PdAsP in Cc, no. 9
functional: r2SCAN
net moment: 0.00 μB per atom

Na2BeH4 in P21/m
functional: r²SCAN+rVV10
net moment: 0.00 μB per atom

Ti3Ta2Ag2C3 in R3m, no. 160
functional: r2SCAN
net moment: 0.00 μB per atom

NdNiC2 in Amm2, no. 38
functional: r2SCAN
remark: 4f moments left out
net moment: 0.00 μB per atom

Ca5Pd2Tl in I4/mcm, no. 140
functional: r2SCAN
net moment: 0.00 μB per atom

Li2PtSi3 in P-6m2, no. 187
functional: r2SCAN
net moment: 0.00 μB per atom

AcInO3 in Pnma
functional: r2SCAN
net moment: 0.00 μB per atom

YRhAl2 in Cmcm, no. 63
functional: r2SCAN
net moment: 0.00 μB per atom

TaO(AsO4) in P4/n, no. 85
functional: r2SCAN
net moment: 0.00 μB per atom

TbCu4In in F-43m, no. 216
functional: r2SCAN
remark: 4f moments left out
net moment: 0.00 μB per atom

caesium tin iodide in Cmcm, no. 63
functional: r²SCAN+rVV10
net moment: 0.00 μB per atom

Na2MoO4 in Cmcm
functional: r²SCAN+U
net moment: 0.00 μB per atom

LaNiSi in Cmce, no. 64
functional: r²SCAN+rVV10
net moment: 0.00 μB per atom

Cu7Sn2S8 in F-43m, no. 216
functional: r2SCAN
net moment: 0.00 μB per atom

RbZn2(SeO3)2(OH) in P-1, no. 2
functional: r2SCAN
net moment: 0.00 μB per atom

beta-scandium oxide hydroxide
functional: r²SCAN+rVV10
net moment: 0.00 μB per atom

MoGa4 in Im-3m
functional: r2SCAN
net moment: 0.00 μB per atom

La2RhCuPb in Pmc2_1, no. 26
functional: r2SCAN
net moment: 0.00 μB per atom

RhIr2Te5Se in Cm, no. 8
functional: r2SCAN
net moment: 0.00 μB per atom

NiAsP in P2_13, no. 198
functional: r2SCAN
net moment: 0.00 μB per atom

ThGeF8 in P4/nbm, no. 125
functional: r²SCAN+rVV10
net moment: 0.00 μB per atom

SrBiS2F in P4/nmm
functional: r²SCAN+rVV10
net moment: 0.00 μB per atom

Cu2BeI4 in I4_1/a, no. 88
functional: r²SCAN+rVV10
net moment: 0.00 μB per atom

ZnAl3As3I2 in C2221
functional: r²SCAN+rVV10
net moment: 0.00 μB per atom